Calculations on the surface reaction N$_{2}$H$_{4}$(ads) → 2 NH$_{2}$(ads) on Ru(10$\bar{1}$5) with NH preadsorbed at a coverage of 8.9 nm⁻² (1.35 nm² cell) with rev-vdW-DF2 (remark: not checked against measurements) yield a reaction energy (each species adsorbed separately) of -2.22 eV.

With r²SCAN+rVV10, we obtain for the reaction N-H* + N-Ti(NH2)3* → (N)2Ti(NH2)2* + NH3 (condensation; following N-H* + TiCl4 → N-TiCl3* + HCl and then N-TiCl3* + NH3 → N-TiCl2(NH2)* + HCl and then N-TiCl2(NH2)* + NH3 → N-TiCl(NH2)2* + HCl and then N-TiCl(NH2)2* + NH3 → N-Ti(NH2)3* + HCl; the grafted Ti is bonded to one NH and one NH2 of the surface) on (NH$_{2}$ + H)/AlN(10$\bar{1}$0) at a coverage of one NH$_{2}$ on each surface Al and one H on each surface N (0.93 nm² cell) (remark: not checked against measurements) a reaction energy (to the separated products) of 0.76 eV, a reaction energy (to the separated products, at the best site found) of -0.20 eV, a reaction energy (to the adsorbed products, before desorption) of -0.13 eV and a desorption energy of the gaseous product of 0.89 eV.

Calculations on the reaction Mo(HBr)(NH)Br* → Mo(NH)Br* + HBr* on Mo/N-terminated β-Mo2N(001) with optB88-vdW//rev-vdW-DF2 (remark: this method puts whole depositions too far uphill; the program warned about an electronic state) yield a reaction energy (each species adsorbed separately) of -0.21 eV.

With RPBE//rev-vdW-DF2, we obtain for CH$_{2}$CHC(ads) → CHCHC(ads) + H(ads) on Ti$_{5}$Si$_{3}$(0001) with mixed Si/Ti termination (remark: not checked against measurements; the program warned about an electronic state) a reaction energy (each species adsorbed separately) of -1.19 eV.

Calculations on the reaction Al(CH3)2(Cp)* → Al(CH3)2* + (Cp)* on Al-terminated NiAl(100) with RPBE//rev-vdW-DF2 (remark: this method puts whole depositions too far uphill; an adsorbate's ring lies on the surface, and has nearly left its metal) yield a reaction energy (each species adsorbed separately) of -0.81 eV.

Calculations on the reaction SnH3* + H* → SnH2* + H2(g) (elimination from an adsorbed fragment; the group's H leaves with the other site's H) at neighbouring atoms of two dimers in one row (Ge-SnH3 and Ge-H) on otherwise hydrogen-terminated Ge(001) 2x1 surface (2.56 nm² cell) with HSE06-D3(BJ)//r²SCAN+rVV10 (remark: not checked against measurements) yield a reaction energy (to the separated products) of 0.54 eV, a reaction energy (to the adsorbed products, before desorption) of 0.45 eV and a desorption energy of the gaseous product of 0.09 eV.

Calculations on the reaction Ta((CH3)3CN)(HN(CH3)2)(NH2)* → Ta((CH3)3CN)(NH2)* + HN(CH3)2* on N-terminated ε-TaN(10-11) with rev-vdW-DF2 (remark: this method puts whole depositions too far uphill) yield a reaction energy (each species adsorbed separately) of -0.43 eV.

With PBE0-D3(BJ) on r²SCAN+rVV10 geometries, we obtain for the reaction La-O + HCl → La-Cl + H-O of one molecule with one La-O bond in LaAlO$_{3}$ with an amorphous structure (at one 2.7 Å bond picked as typical, with the attacked La bonded to 7 O, and the leaving O to 2 Al and 2 La at angles of 77°, 92° and 134° to the bond) (remark: the same calculation in r2SCAN+rVV10 missed its lab check on reaction energies; a learned potential made the glass; other bonds change too; the search is unsure in glasses with a metal; the molecule falls apart with no barrier; the attacked bond doesn't fully break; includes a lasting rearrangement of the glass) a reaction energy (from the free gas and the empty glass, negative if favourable) of -0.38 eV.